DFT results

compound	case	method	remark	result
V_O+NH near the interface of amorphous Al2O3 on amorphous InGaZnO4	z = 0.6 Å into amorphous Al2O3, with z = 0 at interface 1	HSE06	one site in one model; a lower structure may be missing; the passivant doesn't stay bonded at the defect; not checked against measurements	binding energy (positive if bound) relative to a free NH radical (charge +2 before and after) 0.69 eV; binding energy (positive if bound) relative to a free NH radical (Fermi level at the VBM of amorphous InGaZnO4) 0.69 eV; binding energy (positive if bound) relative to a free NH radical (Fermi level at mid-gap of amorphous InGaZnO4) 0.98 eV; binding energy (positive if bound) relative to a free NH radical (Fermi level at the CBM of amorphous InGaZnO4) 3.60 eV
an O vacancy with added NH near the interface of amorphous HfO2 on amorphous In2O3	1.3 Å into the amorphous In2O3 from interface 1	HISS	one site in one model; a nearby site is lower; a lower state of another sort isn't counted; a lower structure may be missing; the passivant doesn't stay bonded at the defect; includes a wider rearrangement of the stack; not checked against measurements	binding energy (positive if bound) relative to a free NH radical (Fermi level at the VBM of amorphous In2O3) 6.36 eV; binding energy (positive if bound) relative to a free NH radical (Fermi level at mid-gap of amorphous In2O3) 3.40 eV
V_O+NH near the interface of amorphous SiO2 on amorphous InGaZnO4	z = 1.2 Å into amorphous InGaZnO4, with z = 0 at interface 2	HSE06	one site in one model; includes a wider rearrangement of the stack; a lower structure may be missing; the passivant doesn't stay bonded at the defect; not checked against measurements	binding energy (positive if bound) relative to a free NH radical (charge +2 before and after) 2.50 eV; binding energy (positive if bound) relative to a free NH radical (Fermi level at the VBM of amorphous InGaZnO4) 2.50 eV
V_O+NH near the interface of amorphous Al2O3 on amorphous InGaZn4O7	z = 0.2 Å into amorphous Al2O3, with z = 0 at interface 1	HISS	one site in one model; not checked against measurements	binding energy (positive if bound) relative to a free NH radical (charge 0 before and after) 5.73 eV; binding energy (positive if bound) relative to a free NH radical (Fermi level at the CBM of amorphous InGaZn4O7) 5.73 eV
an O vacancy with added NH near the interface of amorphous HfO2 on amorphous InGaZn4O7	0.2 Å into the amorphous HfO2 from interface 1	r²SCAN	one site in one model; the defect moves or rebonds away from this site; a lower structure may be missing; the passivant doesn't stay bonded at the defect; includes a wider rearrangement of the stack; not checked against measurements	binding energy (positive if bound) relative to a free NH radical (Fermi level at the VBM of amorphous InGaZn4O7) 2.36 eV; binding energy (positive if bound) relative to a free NH radical (Fermi level at mid-gap of amorphous InGaZn4O7) 1.57 eV